[r2SCAN meta-GGA] WPt2Ge3 [Pmc2_1]: interband ε2 at 3 eV = 18, interband ε2 at 5 eV = 15
[r2SCAN meta-GGA] Ti2NbNi2 [P4/mbm]: interband ε2 at 0.5 eV = 99, interband ε2 at 0.75 eV = 68, interband ε2 at 1 eV = 58, interband ε2 at 1.25 eV = 40, interband ε2 at 1.5 eV = 28, interband ε2 at 2 eV = 24
[r2SCAN meta-GGA] Nb6W5Al [Immm]: interband ε2 at 3 eV = 19, interband ε2 at 5 eV = 19
[r2SCAN meta-GGA] Ta4Rh5Ir4 [I4/m]: interband ε2 at 3 eV = 28, interband ε2 at 5 eV = 14
[r2SCAN meta-GGA] Ir2AuGa2 [P4/mbm]: interband ε2 at 3 eV = 8.9, interband ε2 at 5 eV = 9.8
[r2SCAN meta-GGA] MgHfCu2 [Fm-3m]: interband ε2 at 0.5 eV = 52, interband ε2 at 0.75 eV = 42, interband ε2 at 1 eV = 32, interband ε2 at 1.25 eV = 27, interband ε2 at 1.5 eV = 17, interband ε2 at 2 eV = 7.4
[r2SCAN meta-GGA] YRuGa2 [Pnma]: interband ε2 at 3 eV = 18, interband ε2 at 5 eV = 8.7
[r2SCAN meta-GGA] PtAuSb [C2/m]: interband ε2 at 3 eV = 12, interband ε2 at 5 eV = 6.9
[r2SCAN meta-GGA] Ta3Zn [P4/mmm]: interband ε2 at 0.5 eV = 39, interband ε2 at 0.75 eV = 30, interband ε2 at 1 eV = 31, interband ε2 at 1.25 eV = 33, interband ε2 at 1.5 eV = 35, interband ε2 at 2 eV = 24
[r2SCAN meta-GGA] Sr3Rh2Zn [R-3c]: interband ε2 at 0.5 eV = 38, interband ε2 at 0.75 eV = 13, interband ε2 at 1 eV = 14, interband ε2 at 1.25 eV = 13, interband ε2 at 1.5 eV = 13, interband ε2 at 2 eV = 11
[r2SCAN meta-GGA] Zr2Ir5Al [Pbam]: interband ε2 at 3 eV = 26, interband ε2 at 5 eV = 13
[r2SCAN meta-GGA] IrAgZn6 [Pmm2]: interband ε2 at 3 eV = 16, interband ε2 at 5 eV = 6.7
[r2SCAN meta-GGA] Y2RhAu [P4/mmm]: interband ε2 at 0.5 eV = 18, interband ε2 at 0.75 eV = 11, interband ε2 at 1 eV = 14, interband ε2 at 1.25 eV = 16, interband ε2 at 1.5 eV = 12, interband ε2 at 2 eV = 7.8
[r2SCAN meta-GGA] Ca2Mg3 [P4/mmm]: interband ε2 at 3 eV = 4.9, interband ε2 at 5 eV = 1.8
[r2SCAN meta-GGA] In6GaSn2 [C2/m]: interband ε2 at 3 eV = 6.2, interband ε2 at 5 eV = 1.4
[r2SCAN meta-GGA] La2ZnSi3 [Fmmm]: interband ε2 at 3 eV = 15, interband ε2 at 5 eV = 8.1